First-principles data

Q: What does hybrid DFT (HSE06) give for the (010) facet of monoclinic Cu2MnZn6 (C2/m, no. 12) (5.7 Å slab) (remark: not the ground state)?
A: The total magnetic moment per atom is 0.47 μB/atom.